Hf3TiO8 [I-42m] / PBEsol / a-axis lattice constant 4.985 Å / lattice constant c 10.29 Å